reaction Al(hfac)(CH3)* → Al(CH3)* + hfac* on Cu(111), hfac: hexafluoroacetylacetonate
functional: harmonic transition-state theory on optB88-vdW//rev-vdW-DF2
remark: the same calculation in rev-vdW-DF2 missed its lab check on barriers
log10(kf/s⁻¹) at 200 °C: -4.1
log10(kf/s⁻¹) at 300 °C: -0.8
log10(kf/s⁻¹) at 400 °C: 1.4
log10 of the site-normalized backward rate constant in s⁻¹ at unit coverages, 300 °C: 13.1

elementary step NH₃* + * → NH₂* + H* on Rh(211)
functional: harmonic transition-state theory on optB88-vdW//rev-vdW-DF2
remark: the same calculation in rev-vdW-DF2 missed its lab check on barriers
log10(kf/s⁻¹) at 200 °C: 3.7
log10(kf/s⁻¹) at 300 °C: 5.1
log10(kf/s⁻¹) at 400 °C: 6.1
log10 of the site-normalized backward rate constant in s⁻¹ at unit coverages, 300 °C: 2.4
log10 of the fraction of gas-phase collisions with the surface that lead to reaction at 300 °C: -0.2

CH₃CH₂CHC(a) → CH₃CHCHC(a) + H(a) on the Si-terminated (112) face of the tetragonal polymorph of WSi₂
functional: harmonic transition-state theory on rev-vdW-DF2
remark: this method missed its lab check on barriers
log10(kf/s⁻¹) at 200 °C: 9.0
log10(kf/s⁻¹) at 300 °C: 9.8
log10(kf/s⁻¹) at 400 °C: 10.3
log10 of the site-normalized backward rate constant in s⁻¹ at unit coverages, 300 °C: 3.6

the reaction Mo(NH)(CO)4* → Mo(CO)4* + NH* on Mo/N-terminated β-Mo2N(001)
functional: harmonic transition-state theory on rev-vdW-DF2
remark: this method missed its lab check on barriers
log10(kf/s⁻¹) at 200 °C: 7.2
log10(kf/s⁻¹) at 300 °C: 8.3
log10(kf/s⁻¹) at 400 °C: 9.1